Simulation summary

a free-standing (001) film of 6 cation layers cut from anatase (I41/amd) TiO2, 2×2 cell, with 2 × (O added as a peroxide) on each face per 57 Å² cell / one-shot HSE06 on r2SCAN+rVV10 orbitals and geometries (remark: not checked against measurements; these methods wrongly put other TiO2 phases below rutile) / energy relative to the bulk rutile (P42/mnm) phase and free O2 at 0 K: 261.7 meV per cation / energy of the crystal that it was cut from relative to the bulk rutile (P42/mnm) phase: -90.5 meV per cation